| compound | space group | case | functional | remark | result |
|---|---|---|---|---|---|
| sulfur segregated at the Cu(111)∥Al-terminated wz-AlN(0001) coincidence interface | - | solute coverage 1 atom per 0.72 nm², 13:9 coincidence cell, 13.9° rotation, AlN strained -2.2% and -2.2% | GGA-PBEsol | the same calculation in r2SCAN missed its lab check; an idealized interface, with no sites tried inside the AlN; the conductor would break within itself first; includes a transfer of charge that parted faces wouldn't have | free-surface minus interface segregation energy per solute atom (Rice-Wang, negative = embrittling), with the solute on the AlN fracture surface -3.31 eV |
| clean, atomically flat CsCl-type ScAl(110) surface | - | cell cross-section parallel to the surface: 128 Å² | r²SCAN | the bare face reconstructs in this cell | relaxation of the surface layer spacing d12 (positive if it expands) -0.3 % |
| Si-Si bond cleavage in Si(OH)3-SiH3 (a cluster model of silicon) by HF2⁻ in aqueous solution | - | explicit solvation by 2 further H2O, 1 mol dm⁻³ etchant, by an associative mechanism | ωB97M-V/SMD//B3LYP-D4 | this method missed its lab check | overall free-energy barrier ΔG‡ (25 °C, largest climb from the reactants or any earlier minimum) 49.3 kJ/mol; log₁₀(k_TST/s⁻¹) per bond (25 °C, [etchant] = 1 M) 4.2; per-bond log_10(k_TST/L mol⁻¹ s⁻¹) at 25 °C in the dilute limit 4.2 |
| tantalum(IV) carbide (TaC) | Fm-3m | O randomly substituted for C, concentration 6% on the carbon sublattice, 2.9 per 100 sites overall, frozen ions, orientationally averaged | LDA + Kubo-Greenwood on PBEsol geometries | not checked against measurements | ρ_res 29.9 micro-ohm cm; residual resistivity per unit defect concentration 10 μΩ cm per % of sites |
| Re_W + H adatom pair in a suspended 2H-WSe2 monolayer | - | - | r2SCAN+rVV10 | the same atoms are lower as another defect; such values missed their lab check | trap level Et − Ev (1-/0) 1.98 eV; trap depth Ec − Et (1-/0) -0.28 eV; CTL (0/-1) w.r.t. vacuum -3.37 eV |
| MoO* on the Mo/N-terminated β-Mo2N(001) surface | - | - | optB88-vdW//rev-vdW-DF2 | the same calculation in rev-vdW-DF2 missed its lab check | ΔEf (vs. Mo(s), H2O(g), H2(g)) 0.19 eV |
| antipolar orthorhombic (Pbca) ZrO2 with Y on 6.25% of the cation sites and Nb on 6.25% of the cation sites | - | clamped to the polar phase's (001) plane at -2% biaxial strain, in its own lowest orientation, one quasi-random Zr28Y2Nb2O64 cell | r²SCAN | not checked against measurements | smallest pseudocubic lattice constant 4.979 Å; intermediate edge length of the pseudocubic cell 5.187 Å; maximum pseudocubic lattice parameter 5.277 Å |
| substrate-free 1L 2H-MoS2 with one Ti adatom | - | - | r2SCAN+rVV10 | such values missed their lab check | trap level Et − Ev (1+/2+) 0.09 eV; trap depth Ec − Et (1+/2+) 1.68 eV; CTL (+2/+1) w.r.t. vacuum -6.07 eV; trap level Et − Ev (0/1+) 0.57 eV; trap depth Ec − Et (0/1+) 1.19 eV; CTL (+1/0) w.r.t. vacuum -5.59 eV |
| 4H-SiC | P63mc | Sb on Si's site, on the 2b site with 4 C neighbours at a mean 1.89 Å | r2SCAN with HSE06 band edges + a hydrogenic model with r2SCAN's band mass | the host's gap may be too narrow; this method missed its lab check | trap level Et − Ev (0/1+) 3.09 eV; trap depth Ec − Et (0/1+) 0.05 eV |
| Cl/Ir(111) with 11.8 Cl atoms nm⁻² adsorbed on the originally clean surface | - | 0.76 nm² supercell | r2SCAN+rVV10 | a rebuilt layer, which a real surface needn't reach; from a provisional projection | mean ICOHP of the intact Ir–Ir back bonds before modification, for surface Ir bonded to 1 Cl of the added atoms -1.53 eV; average back-bond ICOHP to Ir after surface modification (unbroken bonds, surface Ir with 1 added Cl) -1.50 eV |
| bare Mo(110) surface | - | C atom (bonded to 3 H and S) of intact adsorbed MeSO3H, surface coverage 0.89 nm⁻² | PBEsol ΔSCF on r2SCAN+rVV10 geometries | not checked against measurements; at best metastable, as a reacted form is lower; the hole is probably overscreened in this small cell; a charge-transfer final state, so the main line may lie higher | core-level C 1s binding-energy shift (relative to C bonded to 3 H and S in gaseous MeSO3H, after adding the adsorbate-free surface's work function) -0.27 eV |
| single In dopant replacing a host atom 1.8 Å under the Rh(100) surface | - | - | rev-vdW-DF2 | this method missed its lab check on pure metals | ΔE_sub (In from InH3(g) − 3/2 H2(g), Rh to Rh(s)) -2.27 eV; solute segregation energy (zero at the corresponding site 3.7 Å deep, negative where this site is more stable) -0.03 eV |
| amorphous Al2O3 with 7.2 OH per nm² | - | C atom (in C12H33HfN4; bonded to 3 H and C; 3.8 Å above the adsorbate-free surface's top heavy atom; one of 3 alike) of reacted Hf(NEtMe)4 (turned into C12H33HfN4 (with H from the slab, on O)), coverage 0.45 per nm² | r2SCAN ΔSCF on r2SCAN+rVV10 geometries | its lab check passed, but had no case like this; one small patch, and a learned potential made the glass; the surface is metastable, as it has a lower form; other products may be lower | C 1s core-level binding energy (CLBE, from the surface's pre-adsorption vacuum level, aligned to one measured peak) 290.13 eV |
| CF3COOH on a-Si3N4 with 4.3 NH2 and 4.3 NH per nm² | - | coverage 0.86 per nm², reacted: split into C2O2F3 (on Si) and H (on N), 1 O-H bond opened | rev-vdW-DF2//r2SCAN+rVV10 | not checked against measurements; one small patch, and a learned potential made the glass; the surface is metastable, as it has a lower form; other products may be lower | energy of reactive adsorption from the gas phase, negative for exothermic adsorption -2.39 eV |
| H + Ba system (two neutral atoms in free space) | - | energetically most favorable electronic state identified | scalar-relativistic r2SCAN | - | energy of the next electron configuration found above the lowest at 0.05 Å separation 0.03 eV; energy of the next electron configuration found above the lowest at 0.1 Å separation 0.11 eV; energy of the next electron configuration found above the lowest at 0.125 Å separation 0.27 eV; energy of the next electron configuration found above the lowest at 0.15 Å separation 0.37 eV; energy of the next electron configuration found above the lowest at 0.2 Å separation 0.80 eV; energy of the next electron configuration found above the lowest at 0.4 Å separation 0.58 eV |
| gaseous TiCl3(OtBu) | - | name: (tert-butoxo)trichlorotitanium | binary-encounter-Bethe (BEB) theory on Hartree-Fock orbitals with an ωB97M-V threshold | not checked against measurements; Hartree-Fock's electronic state may differ from DFT's | Maxwellian EII rate coefficient at kT_e = 2 eV 3.2e-16 m³/s; Maxwellian EII rate coefficient at kT_e = 3 eV 3.3e-15 m³/s; Maxwellian EII rate coefficient at kT_e = 5 eV 2.5e-14 m³/s; Maxwellian EII rate coefficient at kT_e = 10 eV 1.5e-13 m³/s |